Calculated properties

At the r2SCAN on r2SCAN+rVV10 geometries level, a surface Ge atom (bonded to 3 Ge, and to O of the adsorbate; level with the adsorbate-free surface's top heavy atom) beside reacted atomic O (turned into OH (with H from the slab, on Ge)) on hydrogen-passivated Ge(100)-2×1 surface with a single H on every dimer atom (coverage 0.78 × 10¹⁴ cm⁻²) (remark: other products may be lower) shows an initial-state Bader charge of Ge (no core hole) of 0.64 e and a final-state Bader charge of Ge, including the core-hole charge of 0.40 e.